DFT results

CuNiZr4 (space group P4/mcc), neutral V_Zr center, 24-atom supercell
functional: HSEsol
density of states within about 0.4 eV of the Fermi energy: 0.821 states/eV per atom

cubic perovskite CsF3V
functional: r2SCAN+rVV10
max. atomic spin moment m_s: 2.448 Bohr magnetons

HgZn2SSe2 (space group Pm), Al substituting for Zn (site 2 of 4), 1 in 8
functional: DFT-HSE06
theoretical width of the largest electronic gap close to E_F: 0.974 eV
theoretical energy separation between the highest filled and lowest empty states: 0.000 eV

BaNi2Sn2O7 (space group I4/mmm)
functional: PBE0
remark: not the ground state
theoretical width of the largest electronic gap close to E_F: 3.154 eV
theoretical energy separation between the highest filled and lowest empty states: 3.154 eV
max. atomic spin moment m_s: 1.755 Bohr magnetons